{"compound": "Sn2S3", "space_group": "P-3m1", "method": "r2SCAN+rVV10", "remark": "without LO-TO splitting", "top zone-centre optical mode [cm⁻¹]": 299}
{"compound": "rhombohedral In2ScLuN4", "space_group": "R-3m, rhombohedral", "method": "r²SCAN", "lowest q = 0 optical phonon frequency ν_opt (minus sign if imaginary) [cm⁻¹]": 89.54, "lattice thermal conductivity (κ_xx + κ_yy + κ_zz)/3 at 300 K [W/m·K]": 9.557, "300 K lattice thermal conductivity (LTC) transverse to the c axis [W/m·K]": 10.95, "lattice thermal conductivity in the c direction at 300 K [W/m·K]": 6.764, "orientation-averaged phonon thermal conductivity at 300 K for isotopically pure material [W/m·K]": 9.569}
{"compound": "Cu2SnSb", "space_group": "R3m", "method": "DFT-LDA", "calculated bandgap [eV]": 0.00}
{"compound": "orthorhombic PdSr2Ge", "space_group": "Amm2, orthorhombic", "method": "SCAN+rVV10", "density of states N(E) averaged over approximately E_F ± 0.2 eV [states/eV per atom]": 0.524, "mean Fermi speed [10⁵ m/s]": 3.885}
{"compound": "monoclinic SnPbAg2S2Se2", "space_group": "C2, monoclinic", "method": "HSE", "calculated bandgap [eV]": 1.54}
{"compound": "HgZn3Te2S2", "space_group": "Cm", "method": "DSH", "calculated bandgap [eV]": 1.40}
{"compound": "hexagonal Ni3SbSn2", "space_group": "P6/mmm, hexagonal", "method": "GGA-PBEsol", "K_0 [GPa]": 128}
{"compound": "monoclinic Lu2Si2Se7", "space_group": "C2/m, monoclinic", "method": "N12", "remark": "doubtful", "mean high-frequency relative permittivity": 8.116, "polarization-averaged long-wavelength refractive index": 2.849}